Computed values

* Ni2ZrSr (P4/mmm): hybrid DFT (HSE06) (remark: without LO-TO splitting) highest Γ-point phonon frequency 200 cm-1
* ordered BaSe0.75Te0.25 (Pmmm): MACE-MPA-0 (machine-learned potential) formation energy per atom -2.0 eV atom⁻¹
* SrAg2Se2 (P-3m1): DFT-PBEsol direction-averaged hole mass mh (harmonic mean) 0.167 m0, arithmetic mean of the Voigt and Reuss shear moduli 17.18 GPa, VRH-averaged elastic modulus E 46.82 GPa, C11 91.87 GPa, C12 42.81 GPa
* La2PdIrAl4 (Amm2): DFT-PBEsol elastic Debye temperature θD 250.7 K